DFT results

With LAK, we obtain for CoFeF4 in Cmmm (remark: doubtful: the gap is so narrow that the bands may be crossed or inverted) a calculated band gap Eg of 0.11 eV. Calculations on rhombohedral Sr3Mo2O9 in #167 (6 GPa) with LDA yield an a of 9.414 Å, a unit-cell parameter c of 12.95 Å, a crystallographic density Dx of 6.002 g/cm3, a mean NN distance of 2.017 Å, a shortest Mo–neighbor distance in the first coordination shell of 1.785 Å and a maximum first-shell bond length around molybdenum of 1.785 Å. Calculations on a two-dimensional structure of W2MoO6 with SCAN yield a calculated band gap Eg of 1.30 eV. Calculations on trigonal AgCuCl2 in #156 (lattice fixed to that of AgCuBr2) with PBEsol yield a lowest optical-branch frequency at the BZ center (negative for an imaginary mode) of -43.31 1/cm.